hybrid DFT (HSE06) run on IrNiMg₂O₆ (No. 14) finished: calculated band gap = 0.8 eV
r2SCAN+rVV10 run on C₁₀H₇BF₂N₂O₂ (No. 2) finished: calculated band gap = 2.5 eV
hybrid DFT (HSE06) run on PaMgF₆ (No. 87) finished: calculated band gap = 3.9 eV
hybrid DFT (HSE06) run on Na2CeBr6 (P-31c) finished: calculated band gap = 2.7 eV
GW (G0W0@r2SCAN) run on SnCd₂SiP₄ (No. 82) finished: calculated band gap = 2.0 eV
r2SCAN+rVV10 run on Bi₃Zn₂Sr₂ (No. 12) finished: calculated band gap = 0.0 eV
hybrid DFT (HSE06) run on Cs2TlLaO4 (I-4) finished: calculated band gap = 3.3 eV
r2SCAN+U run on In₂CoO₄ (No. 227) finished: calculated band gap = 1.6 eV
DFT (r2SCAN) run on Fe₂Sc₇Te₂ (No. 44) finished: calculated band gap = 0.0 eV
hybrid DFT (HSE06) run on Cu₂Cs₃Cl₇ (No. 68) finished: calculated band gap = 2.6 eV
r2SCAN+rVV10 run on C₉H₁₄N₄O (No. 2) finished: calculated band gap = 3.9 eV
DFT (r2SCAN) run on GaRuV₂ (No. 216) finished: calculated band gap = 0.0 eV
hybrid DFT (HSE06) run on KAs₄O₆I (No. 191) finished: calculated band gap = 3.6 eV
hybrid DFT (HSE06) run on Mg₂NaKSb₂ (No. 99) finished: calculated band gap = 1.6 eV
hybrid DFT (HSE06) run on CeNa₈Si₆O₁₈ (No. 166) finished: calculated band gap = 4.0 eV
DFT (r2SCAN) run on SnAu₃Ag₂ (No. 65) finished: calculated band gap = 0.0 eV